First-principles data

crystal  symmetry  functional  result
Y4PtTe5  C2/m  HSE06  calculated band-gap energy 0.12 eV
ZnSnF6 (zinc hexafluorostannate)  Fm-3m  r²SCAN+rVV10  bulk modulus K 94 GPa
W3MoS8  P-6m2  r²SCAN+rVV10  volume 18.1 Å³/atom
Ti4Au3TlC2  P-6m2  r²SCAN+rVV10  magnetic moment per atom 0.00 μB per atom